Computed values

Compound & Symmetry & Functional & Atomic volume [Å³ per atom] \\
\hline
Li3Au4Zn intermetallic & P4/mmm, #123 & PET-MAD-S 1.6 (machine-learned potential) & 15.1 \\